HSE06 on r²SCAN geometries gives the 24 Zn atoms in melt-quenched amorphous InGaZnO<sub>4</sub> (quench rate 3 K/ps) (undefected host, quenched structure no. 8) (remark: such values missed their lab check; a learned potential made the glass) an average magnitude of the ⁶⁷Zn quadrupole coupling constant C_Q over all Zn atoms of 21.7 MHz, a magnitude of the ⁶⁷Zn quadrupole coupling constant C_Q averaged over the 16 atoms with 4 O nearest neighbors of 23.1 MHz and a magnitude of the ⁶⁷Zn quadrupole coupling constant C_Q averaged over the 7 atoms with 5 O nearest neighbors of 19.7 MHz.